Simulation summary

| compound | system | theory | In-As distance (bond to the leaving group) [Å] | magnitude of the imaginary frequency [cm-1] |
|---|---|---|---|---|
| first transition state for cleavage of the In–As bond in the InAs cluster model In(OH)2(H2O)-AsH2 by OH⁻ in aqueous solution | 6 further explicit waters, etchant at 1 mol/L, hydrolysis; at this point: In-As breaks | B3LYP-D4/C-PCM | 3.604 | 70 |